DFT results

a-Ga-Zn-O (cation ratio Ga:Zn = 5:1), Ga atom (neighbours O at 1.82, 1.85 and 1.86 Å; H at 1.60 Å; nearest metal Zn at 3.10 Å; 1.6 Å from the defect) at an O vacancy holding one H (charge +1; as H on metal; the missing O was bonded to 2 Ga and 2 Zn; nearest metals Ga at 1.9 Å, Zn at 2.0 Å, Zn at 2.3 Å, Ga at 2.4 Å and Ga at 3.2 Å) / LAK ΔSCF on r2SCAN geometries (remark: not checked against measurements; a learned potential made the glass; without the cell's charged background, about 0.2 eV higher per unit of positive charge) / core-level Ga 2p binding-energy shift (relative to its element's mean in the defect-free film): 0.22 eV